Calculated properties

Calculations on Cr on Si's site in 3C-SiC (F-43m) (3C polytype, charge 0, spin 1, about Td symmetry, nucleus: Si with 4 C at 1.89 Å, 5.34 Å from the atom with the most spin, mean of 12 alike) with HSE06 (remark: the isotropic part lacks core polarization) yield a ²⁹Si A-tensor principal component of least magnitude of -0.32 MHz, a ²⁹Si hyperfine parameter A2 (principal values ordered by magnitude) of -0.34 MHz and a largest-magnitude principal component of A(²⁹Si) of -0.60 MHz.